C16H10ZnN4O2 [P-1] | PET-OMAD-S+D3(BJ) (machine-learned potential) (remark: doubtful: it relaxed to a cell whose proportions differ from the given one's by over 8%) | average volume per atom: 9.5 A^3/atom